DFT results

formula, symmetry, theory, remark, result
LiVMo3O12, #6, r2SCAN+rVV10, -, magnetic moment 0.00 μB per atom
ThSn2O4, #139, "a calculation of effective masses (r2SCAN on HSE06's structure, without spin-orbit coupling)", -, lowest hole effective mass in any crystal direction 0.45 m0; hole effective mass in the heaviest direction 1.35 m0; energy separation between the highest and second-highest valence bands at the VBM k-point 2.20 eV; minimum interband spacing to the next-higher band over near-edge electron states 2.76 eV; minimum energy spacing between the highest and second-highest valence bands near the band edge 1.85 eV
BaB2O3F2, P31m, r2SCAN, without LO-TO splitting, highest Γ-point phonon frequency 1043 cm^-1
TlSb2, #74, r2SCAN, -, magnetic moment 0.00 μB per atom